Calculated properties

1. triclinic Si₂GeSn (P1, no. 1), substitutional Mg on the Sn site (next to 4 Si), 1 in 8: DFT-HSE06 (remark: doubtful: it includes the strain energy of another functional's geometry) substitution energy 1.15 eV
2. Y2HfO5 (Cmcm), (001) surface, 5.4 Å film: vdW-DF-C09 (remark: doubtful: it includes the strain energy of another functional's geometry) surface energy 1.64 J/m2
3. monoclinic manganese disulfide (Pm, no. 6), neutral S-site vacancy (site 2 of 4), 24-atom cell: rVV10 (remark: doubtful: a label or description may not fit the structure that was computed) net spin moment of the cell 1.886 μB, largest spin moment on one atom 2.762 μB
4. hexagonal Pt₂Sn₃ (P6₃/mmc, no. 194), substitutional Cu on the Pt site, 25% Cu: rev-vdW-DF2 density of states within about 0.4 eV of the Fermi level 0.360 states/eV per atom